When TiMn2Al5 (I4/mmm) is calculated with r2SCAN, the N(EF) is 0.28 per eV per atom.